Computed values

## CuAgZr (P-6m2), C_{i}^×, supercell size: 36 atoms, reference: pure elements
HSE06 results
remark: doubtful: it includes the strain energy of another functional's geometry
defect formation energy: 1.54 eV

## CuHfSc2, thin (110)-oriented layer, film thickness ~9 Å, plane indexed on the ordered lattice
r2SCAN results
work function: 3.27 eV

## MgBaO2 (P4/nmm), H_{O} (6-fold site), 1 out of 16
PBEsol+D3(BJ) results
remark: doubtful
net spin moment of the cell: 0.185 μB
largest spin moment on one atom: 0.005 μB

## PtRh3 (Pm-3m), N_{i}^×, Pt-rich environment, 32 atoms per supercell
r2SCAN results
defect formation energy: 1.54 eV

## HfLu4N4 (I4/m)
r2SCAN results
volume: 14.5 Å³/atom

## Pt3Mo8W (P2/m), V_{Pt}^× (next to 12 Mo), 24-site supercell
r2SCAN results
density of states within about 0.4 eV of the Fermi level: 0.861 states/eV per atom

## TaGdNaKO5 (P4/nmm), (100) facet, thickness t = 11.3 Å
PBEsol results
surface energy: 0.72 J/m2

## La2SrS2F4 (I4/mmm), As_{S}, 1 out of 8
MACE-MPA-0 (machine-learned potential) results
substitution energy: 2.74 eV

## ordered ZnS0.5Se0.5 (Pm), V_{S}^× (site 4 of 4), supercell size: 32 atoms, reference: pure elements
PET-OMat-S+D3(BJ) (machine-learned potential) results
defect formation energy: 3.88 eV

## Mg3AlB8 (P6/mmm), neutral Al vacancy, 48-atom cell
LDA (VWN) results
density of states within about 0.4 eV of the Fermi level: 0.223 states/eV per atom

## MoV2O6 (P42/mnm)
PBEsol results
lowest optical phonon at the zone centre (negative if imaginary): 79.88 cm⁻¹

## wurtzite MgTe (P63mc), W substituting for Mg, 1 in 36
r²SCAN+D3(BJ)-ATM results
net spin moment of the cell: 4 μB
largest spin moment on one atom: 2.719 μB

## AgDyTe2 (P-421m), (001) facet, thickness t = 4.7 Å
LDA+U results
ionization energy: 5.98 eV

## Sn4Rh3 (C2/m), (100) facet, thickness t = 18.8 Å
PBEsol results
work function: 4.29 eV

## Cu3Pd13 (Amm2), V_{Cu}^× (next to 1 Cu and 11 Pd), Pd-rich environment, 32 atoms per supercell
SOGGA results
remark: doubtful: it includes the strain energy of another functional's geometry
defect formation energy: 1.77 eV

## PtHf2S4Se2 (P3m1), As_{Se} (next to 3 Hf), 12.5% As substitution
HSE06+D3(BJ) results
calculated widest gap near the Fermi level: 0.453 eV
calculated gap between filled and empty levels: 0.000 eV